| crystal | symmetry | case | theory | remark | result | measured |
|---|---|---|---|---|---|---|
| rhombohedral Li2NiMn3O8 | R-3m | - | DFT (PBE) | not the ground state | lattice constant a 5.770 Å; unit-cell edge length c 14.50 Å; volumetric mass density 4.354 g cm⁻³; average nearest-neighbor distance 1.929 Å | - |
| tetragonal Cu2ZnPbS4 | I-4 | - | DFT (PBE) | - | lowest zone-center optical phonon frequency (negative if imaginary) 71.46 cm-1 | - |
| cubic Mo2Ir | Fm-3m | - | DFT-LDA | without LO-TO splitting | highest phonon wavenumber at q = 0 (without LO–TO splitting) 199 cm-1 | - |
| CsRbW4O12 | F-43m | - | DFT (PBEsol) | - | electronic density of states near the Fermi level (within about 0.4 eV) 0.504 states/eV per atom | - |
| rhombohedral ordered GaP0.5As0.5 | R3m | R3m configuration, 38% heteroatomic pairs | GFN1-xTB (tight binding) | - | volume 23.3 A^3/atom | - |
| trigonal ordered Si0.5Ge0.5 | P3m1 | - | GFN1-xTB (tight binding) | - | volume 23.2 A^3/atom | - |
| monoclinic CuGaSeTe | Cm | - | DFT (PBEsol) | - | volumetric mass density 6.886 g cm⁻³; average nearest-neighbor distance 2.555 Å; lattice constant a 16.74 Å; lattice parameter b 3.849 Å; unit-cell edge length c 7.829 Å; conventional-cell β 103.0 ° | - |
| tetragonal stannous oxide | - | initial space group Cmce | MACE-MPA-0 (machine-learned potential) | doubtful: it includes the strain energy of another functional's geometry | E_form -1.41 eV atom⁻¹ | formation enthalpy -280.7 kJ/mol (298 K) |
| gallium(III) arsenide | - | +2% axial strain along [111] at fixed cross-section | GW (G0W0 from PBE) | - | theoretical energy gap 0.76 eV | unstrained GaAs (sphalerite, F-43m): band gap 1.43 eV (at Γ) |
| rhombohedral GaIn4P4As | R3m | - | r2SCAN meta-GGA | - | volumetric mass density 4.800 g cm⁻³; average nearest-neighbor distance 2.507 Å; lattice constant a 4.141 Å; unit-cell edge length c 50.87 Å; mean bond length between the In site and its 4 nearest neighbours 2.560 Å | - |
| orthorhombic Ba2AuSbS4 | Pmmm | 1.5 GPa | r2SCAN+D3(BJ) | - | volume 27.3 A^3/atom | - |
| tetragonal SnCdSe2 | P4/mmm | uniaxial [001] strain of +2.4% | r2SCAN meta-GGA | - | lattice constant a 4.120 Å; unit-cell edge length c 5.980 Å; volumetric mass density 6.364 g cm⁻³; average nearest-neighbor distance 2.914 Å; min. Se–1NN distance 2.914 Å; distance from Se to its farthest first-shell neighbor 2.990 Å | - |